We ran scalar-relativistic r2SCAN on an isolated N⁰–Y⁰ atom pair (positive sign corresponds to δ+ on Y, lowest electronic state obtained) and found that its μ(R = 0.15 Å) is 0.70 D, its μ(R = 0.2 Å) is 0.60 D, its μ(R = 0.25 Å) is 0.33 D, its μ(R = 0.3 Å) is -0.03 D, its μ(R = 0.35 Å) is -0.13 D and its μ(R = 0.4 Å) is 0.31 D.

When antipolar orthorhombic (Pbca) Hf0.5Zr0.5O2 with Al on 12.5% of the cation sites, Ti on 6.25% of the cation sites and compensating vacancies on 3.12% of the O sites (stress-free, one quasi-random Hf13Zr13Al4Ti2O62 cell) is calculated with r2SCAN+rVV10 (remark: not checked against measurements), the shortest pseudocubic lattice parameter is 5.009 Å, the b_pc (a_pc ≤ b_pc ≤ c_pc) is 5.020 Å and the max(a_pc, b_pc, c_pc) is 5.141 Å.

We ran ωB97M-V//PBE0-D3(BJ) on the gas-phase reaction MoCl4(NCMe)2 + SiH4 → MoHCl3(NCMe)2 + SiH3Cl (NCMe: acetonitrile) (remark: not checked against measurements) and found that its reaction enthalpy ΔH_r at T = 298 K is 18.4 kJ/mol, its ΔG (298 K, 1 bar) is 12 kJ/mol, its ΔG (500 K, 1 bar) is 8 kJ/mol and its ΔG (700 K, 1 bar) is 4 kJ/mol.

When AlMe2(OiPr) adsorbed on bare C54-TiSi2(001) (molecularly adsorbed at 0.64 per nm²) is calculated with r2SCAN+rVV10 (remark: the thin slab distorts; the surface is metastable, as it has a lower form; a bond of the surface opens), the sum of the net atomic Bader charges over the adsorbate is -0.10 e and the change in surface work function due to the adsorbate is -0.36 eV.

When N on O's site next to a vacancy of O in wurtzite ZnO in P63mc (charge 0, spin 1/2, about Cs symmetry, nucleus: Zn with 1 N at 1.87 Å and 2 O at 1.96 Å, 3.39 Å from the atom with the most spin) is calculated with HSE06 (remark: this charge is never the stable one; the isotropic part lacks core polarization), the principal component of A(⁶⁷Zn) with the smallest absolute value is -13.3 MHz, the intermediate-magnitude principal value of the ⁶⁷Zn hyperfine tensor is -22.6 MHz and the zinc-67 hyperfine interaction along the principal axis of strongest coupling is -25.4 MHz.

We ran HSE06 on an O vacancy with added H near the interface of amorphous Al2O3 on amorphous InGaZnO4 (1.5 Å into the amorphous InGaZnO4 from interface 1) (remark: one site in one model; one charge is only metastable; the glass itself may hold the carrier; the passivant doesn't stay bonded at the defect; a nearby site is lower; a lower state of another sort isn't counted; this method missed its lab check) and found that its thermodynamic transition level ε(+3/+1) relative to the valence band maximum of amorphous InGaZnO4 is 2.68 eV.

When the Vac_Zn-H_i complex in monoclinic indium gallium zinc oxide in P2/m (Ga and Zn ordered in rows, charge 0, spin 1/2, about C1 symmetry, nucleus: H with 1 O at 0.98 Å, part of the defect, 2.29 Å from the atom with the most spin) is calculated with HSE06 (remark: this charge is never the stable one), the A_iso(¹H) is 0.08 MHz, the axial component b of the ¹H hyperfine tensor (with A∥ = a + 2b) is 5.04 MHz and the site spin magnetisation (Voronoi-cell integration) is -0.001 electrons.

We ran ωB97M-V//ωB97X-D3(BJ) on gaseous Ti(SiMe3)Cl3 (name: trichloro(trimethylsilyl)titanium) and found that its change in cation energy upon geometry optimization from the neutral structure (cation rearranges) is -2.00 eV and its energy of the optimised anion relative to the vertically formed anion is -0.58 eV.

When Zn(acac)2 adsorbed on α-cristobalite SiO2(101) with 4.9 single silanols per nm² (molecularly adsorbed at 0.61 per nm²) is calculated with HSE06-D3//r2SCAN+rVV10 (remark: the same calculation in r2SCAN+rVV10 missed its lab check), the adsorption energy E_ads (negative = exothermic) is -1.40 eV.

When N at the symmetric [1-210] tilt grain boundary with (10-12) boundary plane in hcp Ru (lowest-energy site, one solute atom per 0.69 nm²) is calculated with r2SCAN, the shortest N-Ru distance from the solute is 1.95 Å, the Bader charge of the nitrogen solute is -1.04 e and the Voronoi volume V_V of solute N is 9.5 Å³.

We ran transition-state theory on HSE06-D3(BJ)//r2SCAN+rVV10 on the etch step (*Si)2(*SiBr)SiBr + H2O(g) → (*Si)2SiBr(OH) + *SiHBr (H2O breaking the Si-Si dimer bond) on (2×1)-reconstructed Si(100) surface with each dimer atom capped by a single Br (cell area 1.18 nm²) (remark: r2SCAN+rVV10 missed its lab check on barriers) and found that its log₁₀ of the barrier-crossing rate (s⁻¹ per free site) from the gas phase at 25 °C and 1 Torr is -24.2, its log₁₀ of the barrier-crossing rate (s⁻¹ per free site) from the gas phase at 250 °C and 1 Torr is -12.9, its log₁₀ of the barrier-crossing rate (s⁻¹ per free site) from the gas phase at 600 °C and 1 Torr is -6.8, its log₁₀[k(25 °C)/s⁻¹] for reaction from the adsorbed complex is -18.9 and its log₁₀[k(250 °C)/s⁻¹] for reaction from the adsorbed complex is -6.9.

When the gas-phase reaction RuH2(PF3)4 + NH3 → RuH(NH2)(PF3)4 + H2 is calculated with ωB97M(2)//PBE0-D3(BJ) (remark: not checked against measurements; a species has a lower, rearranged form), the reaction enthalpy ΔH_r at T = 298 K is 195.4 kJ/mol.

We ran transition-state theory on ωB97M-V//PBE0-D3(BJ) on the gas-phase reaction Ge(OMe)2 → GeH(OMe) + HCHO (remark: not checked against measurements; the saddle lies below the separated products) and found that its base-10 logarithm of the high-pressure limiting rate constant (in s⁻¹) at 200 °C is -5.6, its base-10 logarithm of the high-pressure limiting rate constant (in s⁻¹) at 300 °C is -2.3 and its base-10 logarithm of the high-pressure limiting rate constant (in s⁻¹) at 400 °C is 0.1.

We ran scalar-relativistic LDA on an isolated He⁰–Hg⁰ atom pair (ΔE = E_pair − ΣE_atom, lowest electronic state identified) (remark: not checked against measurements) and found that its two-body interaction energy at 0.1 Å separation is 9735.1 eV, its two-body interaction energy at 0.125 Å separation is 6629.4 eV, its two-body interaction energy at 0.15 Å separation is 4714.9 eV, its two-body interaction energy at 0.2 Å separation is 2616.4 eV, its two-body interaction energy at 0.25 Å separation is 1609.8 eV and its two-body interaction energy at 0.3 Å separation is 1065.2 eV.

When the gas-phase reaction SiH2(SMe2) → SiH2 + Me2S is calculated with a collision-limit estimate on ωB97M(2)//PBE0-D3(BJ) (remark: not checked against measurements), the log₁₀ of the upper-bound high-pressure-limit rate coefficient in s⁻¹ at 200 °C is 5.0, the log₁₀ of the upper-bound high-pressure-limit rate coefficient in s⁻¹ at 300 °C is 7.1 and the log₁₀ of the upper-bound high-pressure-limit rate coefficient in s⁻¹ at 400 °C is 8.5.

When a single N-for-O substitution in an amorphous oxide with cation composition In:Ga:Zn = 1:1:2 (O site originally coordinated by two Ga at 1.86 and 1.88 Å and one Zn at 1.99 Å) is calculated with HSE06 (remark: a learned potential made the glass; not checked against measurements, and a related check on crystals missed; a single hole may be bound too weakly; one site in one model; includes a lasting rearrangement of the glass), the effective correlation energy U_eff is 0.80 eV.

When the Vac_Ga-H_i complex in zinc-blende gallium monoarsenide in F-43m (charge -1, spin 1/2, about Cs symmetry, nucleus: Ga with 4 As at 2.43 to 2.47 Å, 2.43 Å from the atom with the most spin, mean of 2 alike) is calculated with PBEsol on HSE06 geometries (remark: probably depends on the cell's size; the isotropic part lacks core polarization), the isotropic hyperfine parameter a(⁶⁹Ga) is -13.9 MHz and the anisotropic part (A∥ − a_iso)/2 of the ⁶⁹Ga hyperfine interaction is 1.45 MHz.

When a surface O atom (bonded to H and 2 Al, and to S of the adsorbate; donating 2 H bonds to O; level with the adsorbate-free surface's top heavy atom) beside adsorbed atomic S on hydroxylated α-Al2O3(0001) (15.3 bridging OH/nm²) (coverage = 0.73/nm2) is calculated with r2SCAN+rVV10, the O-H bond distance is 1.00 Å, the shortest O-Al bond distance is 1.92 Å, the largest bond length d(O–Al) is 2.14 Å, the O–S(ads) bond length is 1.79 Å and the shortest donated H-bond distance d(H···O) is 1.89 Å.

We ran r2SCAN with HSE06 band edges + a polaron self-interaction correction on K on Si's site in β-Si3N4 in P63/m (with the pure elements as reservoirs) (remark: not converged with the cell's size; not checked against measurements) and found that its ΔH_f (E_F = E_VBM + E_g/2) is 7.30 eV and its favoured charge state with the Fermi energy at the middle of the band gap is -2 e.

We ran HSE06+rVV10 on r2SCAN+rVV10 geometries on one In atom on free-standing monolayer 1T-PtS2 with two S vacancies, one in each face and as close as they can be (remark: the same calculation in r2SCAN+rVV10 missed its lab check; the empty opening is metastable) and found that its depth of the deepest binding site below the free-atom energy (positive if bound) is 3.31 eV, its energy of the transition state for crossing the sheet, with the free atom as zero is -1.93 eV, its energy at the global minimum site vs. adatom on the pristine sheet is -1.35 eV and its E_TS for penetration vs. adatom on the pristine sheet is 0.03 eV.

When a free-standing (111) film of 3 cation layers cut from cubic P-43m ZrO2 (bare, held to its symmetry) is calculated with r2SCAN on r2SCAN+rVV10 geometries (remark: not checked against measurements; keeps its phase only while its symmetry is held), the surface energy (mean of both faces) is 1.16 J/m^2, the E − E(bulk monoclinic P21/c) is 657.5 meV per cation and the absolute electrostatic potential energy difference between the vacuum regions on either side of the slab is 0.05 eV.

When CF3(ads) on clean W(110) (molecularly adsorbed at 0.88 per nm²) is calculated with vdW-DF2 (remark: at best metastable, as a reacted form is lower in r2SCAN+rVV10), the minimum C-W distance between adsorbate C and surface W is 2.27 Å.

When the reaction Rh(acac)(cod)* → Rh(cyclo[CH2CH2CHCHCH2CHCHCH])(acac)* + H* on Rh(111) precovered with 5.7 NH per nm² (1.57 nm² cell, acac: acetylacetonate, cod: 1,5-cyclooctadiene) is calculated with RPBE//rev-vdW-DF2, the transition-state energy relative to the gas-phase reactant is 4.23 eV.

We ran HSE06//r2SCAN+rVV10 on the removal of one surface atom as SiCl4(g) on Si0.5Ge0.5(100)-(2×1), with one H on each dimer atom, after adsorbing 3.3 HCl per nm² (1.23 nm² cell) (remark: not checked against measurements; a rebuilt layer, which a real surface needn't reach; an upper bound; one random arrangement of the alloy) and found that its ΔE_removal at the most favorable site found, with any ligands drawn from the surface is -0.07 eV.

When S at the Σ5 (210)[001] symmetric tilt grain boundary in fcc Ir (segregant areal density 1.21 nm^-2) is calculated with RPBE (remark: the same calculation in r2SCAN missed its lab check), the energy change on moving the solute from its most stable bulk Ir site to the most stable segregation site (negative if bound) is -1.79 eV.

When Cl at the Σ9 (221)[1-10] symmetric tilt grain boundary in bcc Mo (segregant areal density 1.12 nm^-2) is calculated with PBEsol (remark: the same calculation in r2SCAN missed its lab check), the energy change on moving the solute from its most stable bulk Mo site to the most stable segregation site (negative if bound) is -2.07 eV.

When the reaction [C4H9S]* + MoCp2H2 → H* + [C4H9S]MoH(C5H5)2 (MoCp2H2 = bis(cyclopentadienyl)dihydridomolybdenum) at a full inhibitor layer of butanethiol (bound by BuSH → C4H9S* + ½ H2; 5.6 per nm²), less one molecule per cell, on bare TiN(100) (1.78 nm² cell, gas at 10 Pa) is calculated with transition-state theory on r2SCAN+rVV10 (remark: not checked against measurements; a higher saddle may lie on the way; from a constrained structure, not a true saddle; other bonds change too; the reference layer relaxed to a lower form; with estimated vibrations), the base-10 logarithm of the per-site net rate in s⁻¹ at 150 °C, assuming no competing reactions is -27.6, the base-10 logarithm of the per-site net rate in s⁻¹ at 250 °C, assuming no competing reactions is -22.5 and the base-10 logarithm of the per-site net rate in s⁻¹ at 350 °C, assuming no competing reactions is -19.0.

We ran rev-vdW-DF2 on SiClI2* -> SiClI* + I* on δ-Ni2Si(100) with Ni termination, in the b < a < c setting (remark: not checked against measurements; a bond is so stretched that an adsorbate may be little more than its pieces; an adsorbate has partly split) and found that its ΔE of reaction with adsorbates at infinite separation is -0.62 eV.

When silicon (space group Fd-3m) substitutionally doped with aluminum to 7.7×10²⁰ atoms/cm³ (1.56 atomic percent) (regularly spaced neutral dopants, constrained to the pristine r2SCAN cell, no SO coupling) is calculated with LAK on r2SCAN geometries (remark: the same calculation in HSE06 missed its lab check), the calculated band-gap change ΔE_g for jellium hole doping of the pure host to the same carrier concentration is 0.016 eV, the m*_opt (undoped host + jellium, same hole concentration) is 0.382 m0 and the bare plasma energy of the undoped host with the same number of holes in jellium is 1.67 eV.

When gaseous Si(vinyl)Cl⁺ (doublet, cation of: chloro(vinyl)silicon) is calculated with ωB97X-D3(BJ), the charge on the Si atom from Hirshfeld population analysis (HPA) is 0.66 e, the Hirshfeld (stockholder) charge on the ethenyl ligand is 0.24 e, the charge on the Cl atom from Hirshfeld population analysis (HPA) is 0.10 e, the Hirshfeld spin density on Si is 0.70, the spin population on the CH=CH2 group (Hirshfeld) is 0.17 and the Hirshfeld spin density on Cl is 0.13.

When the clean Ni(100) surface after uptake of 4.2 S atoms/nm² (0.96 nm² supercell) is calculated with r2SCAN+rVV10 (remark: from a provisional projection), the mean ICOHP per S–Ni bond, added S with 4 Ni neighbours is -2.43 eV and the ⟨ICOBI⟩(S–Ni), added S, CN_Ni = 4 is 0.37.

When RuAl (CsCl prototype), Σ3 (111)[1-10] symmetric tilt grain boundary, Co on Al site (0.62 nm² per solute atom) is calculated with PBEsol (remark: not checked against measurements), the solute segregation energy to the energetically preferred site from a substitutional site in bulk RuAl (negative if bound) is -0.24 eV.